Computed values

Formula, Space group, Functional, Shear modulus [GPa], Young's modulus E [GPa]
In6TeO12, "R-3, no. 148", r²SCAN, 66, 175
CuP3O9, "P2_12_12_1, no. 19", r2SCAN+U, 43, 101
Na2Ba3(CN2)4, "P2_1/c, no. 14", r2SCAN+rVV10, 22, 59
Hf2Te, "C2/m, no. 12", r²SCAN, 42, 109